Cd2MnS3 in Imm2, (010) surface, 18.1 Å film / DFT (PBE) (remark: doubtful: it includes the strain energy of another functional's geometry) / E_surf: 0.37 J/m²
(11-20)-oriented AlGaNAs surface in P3m1, No. 156, 3.5 Å film / DFT (PBEsol) / E_surf: 0.21 J/m²
(100)-oriented NiPtSi2 surface in Pmn2_1, No. 31, 5.3 Å film / SevenNet-0 (machine-learned potential) / E_surf: 1.06 J/m²
(110)-oriented zinc-blende AlP surface in F-43m, No. 216, 5.8 Å film / DFT (PBE) / E_surf: 0.95 J/m²
(100)-oriented PdPtSi surface in I-4m2, No. 119, 8.1 Å film / DFT (PBEsol) / E_surf: 1.53 J/m²
(11-20)-oriented MoN surface in P6_3/mmc, No. 194, 4.3 Å film / vdW-DF-cx (remark: doubtful: it includes the strain energy of another functional's geometry) / E_surf: 2.98 J/m²
(001)-oriented BiNaO2 surface in C2/c, No. 15, 9.6 Å film / DFT (PBE) / E_surf: 0.32 J/m²
InBi in P4/nmm, (001) surface, 19.5 Å film / PW91 (remark: doubtful: it includes the strain energy of another functional's geometry) / E_surf: 0.14 J/m²
(11-20)-oriented Pb5S3SeTe surface in R3m, No. 160, 4.3 Å film / DFT (PBE) (remark: doubtful: it includes the strain energy of another functional's geometry) / E_surf: 0.16 J/m²
(010)-oriented LiNO2 surface in Imm2, No. 44, 12.9 Å film / DFT (PBEsol) (remark: doubtful: it includes the strain energy of another functional's geometry) / E_surf: 0.29 J/m²
(001)-oriented NbTi2N3 surface in I4/mmm, No. 139, 19.2 Å film / DFT (PBE) (remark: doubtful: it includes the strain energy of another functional's geometry) / E_surf: 1.20 J/m²
(11-20)-oriented PdTeSe surface in P3m1, No. 156, 3.9 Å film / DFT (r2SCAN) / E_surf: 0.39 J/m²
(110)-oriented HP3-SiS2 surface, 8.0 Å film / PET-OMAD-S (machine-learned potential) / E_surf: 0.67 J/m²
(110)-oriented W surface in Im-3m, No. 229, 6.7 Å film / revPBE (remark: doubtful: it includes the strain energy of another functional's geometry) / E_surf: 3.18 J/m² [expt.: W (Im-3m): mean surface energy = 2.9 J/m² (crystal-vapour)]
(110)-oriented SrB6 surface in Pm-3m, No. 221, 14.8 Å film / DFT (PBE) (remark: doubtful: the cell isn't fully relaxed) / E_surf: 2.86 J/m²
(110)-oriented skutterudite RhSb3 surface, 16.3 Å film / DFT-LDA / E_surf: 1.22 J/m²
(110)-oriented MoWSi4 surface in C2/m, No. 12, 11.9 Å film / DFT (PBE) / E_surf: 2.16 J/m²
HgP4 in P21/c, (010) surface, 7.8 Å film / DFT-LDA (remark: doubtful: it includes the strain energy of another functional's geometry) / E_surf: 0.81 J/m²
C54 TiGe2 in Fddd, (100) surface, 6.3 Å film / MS2 (remark: doubtful: it includes the strain energy of another functional's geometry) / E_surf: 1.88 J/m²
(11-20)-oriented AlInScN3 surface in P3m1, No. 156, 6.2 Å film / DFT (PBEsol) / E_surf: 2.10 J/m²
(10-10)-oriented wurtzite ZnTe surface in P6_3mc, No. 186, 7.5 Å film / PET-MAD-S 1.6 (machine-learned potential) / E_surf: 0.31 J/m² [expt.: ZnTe (F-43m): surface energy = 0.56 J/m² ((110) face, fracture energy, fracture experiments)]
(10-10)-oriented MoP surface in P6_3/mmc, No. 194, 11.1 Å film / DFT (PBEsol) / E_surf: 1.68 J/m²
(110)-oriented cubic BAs surface in F-43m, No. 216, 8.5 Å film / DFT (PBE) / E_surf: 1.45 J/m²
PtCu2 in P21/m, (010) surface, 4.1 Å film / DFT (r2SCAN) / E_surf: 1.97 J/m²
Ga4AlAs4Sb in Imm2, (100) surface, 8.3 Å film / PET-OMat-S (machine-learned potential) / E_surf: 0.53 J/m²
(110)-oriented SrEuO2 surface in P4/mmm, No. 123, 5.1 Å film / DFT (r2SCAN) (remark: doubtful: it includes the strain energy of another functional's geometry) / E_surf: 0.55 J/m²
(11-20)-oriented Sn3CGe2 surface in P3m1, No. 156, 4.1 Å film / PBE+rVV10L (remark: doubtful: it includes the strain energy of another functional's geometry) / E_surf: 0.52 J/m²
(100)-oriented Ga9Ta2Zr surface in C2/m, No. 12, 6.9 Å film / SevenNet-0 (machine-learned potential) / E_surf: 0.95 J/m²
(11-20)-oriented InBPSb surface in P3m1, No. 156, 3.9 Å film / PET-MAD-S 1.6+D3(BJ) (machine-learned potential) / E_surf: 0.68 J/m²
(10-10)-oriented NbGaC2 surface in P6_3mc, No. 186, 11.9 Å film / DFT (PBEsol) (remark: doubtful: it includes the strain energy of another functional's geometry) / E_surf: 1.82 J/m²
MoSn2 in P6222, (0001) surface, 7.4 Å film / DFT-LDA (remark: doubtful: it includes the strain energy of another functional's geometry) / E_surf: 1.49 J/m²
(010)-oriented BiAgS surface in Pnma, No. 62, 6.6 Å film / DFT (PBE) / E_surf: 0.18 J/m²